Crystal	Space group	Case	Functional	Remark	Result
Cu2Ta	No. 227	ε_biax = +0.8% in the (110) plane	PBEsol	-	volume per atom 13.4 Å3/atom
Nb2Se6Sr	No. 162	-	LDA	-	calculated energy gap 0.53 eV
AlC6Nb12Si5	No. 189	-	PBEsol	-	density of states within about 0.4 eV of the Fermi energy 0.397 states/eV per atom
ordered In0.5Al0.25Ga0.25Se	No. 1	ε_biax = -0.8% in the (010) plane	PET-OMAD-S (machine-learned potential)	-	strain energy 0.577 meV per atom; avg. in-plane stress (+ = tension) -0.440 GPa
C2N2NbTi3	No. 166	at a pressure of 12 GPa	r²SCAN	-	density of states within about 0.2 eV of the Fermi energy 0.347 states/eV per atom
Mo2NbO6Ti	No. 146	-	PBEsol	doubtful	volume per atom 10.6 Å3/atom
CoHfInPd	No. 216	-	PBEsol	doubtful	near-EF spin polarization -12.80 %; highest spin moment of any atom 0.625 μB
Al10MgO16	No. 160	uniaxial strain ε = -1.6% along [1-100]	HSE06	-	volume per atom 9.2 Å3/atom
PtCo2PdNi4	P-4m2	-	optPBE-vdW	-	calculated energy gap 0.00 eV
Al5NbTi2	No. 139	-	r²SCAN	-	a-axis length 3.929 angstrom; c-axis lattice parameter 16.42 angstrom; density ρ 4.239 g/cm³; mean distance to the closest neighbouring atom 2.761 angstrom; shortest Al nearest-neighbour distance 2.755 angstrom; longest Al–neighbour distance in the first coordination sphere 2.881 angstrom
rhombohedral perovskite potassium niobate	-	under +2.25% shear between [11-20] and [1-100]	r²SCAN	-	strain energy 1.515 meV per atom; shearing stress 1.616 GPa
Pb4SrTe5	No. 166	-	PBEsol	-	effective mass of electrons 0.16 m₀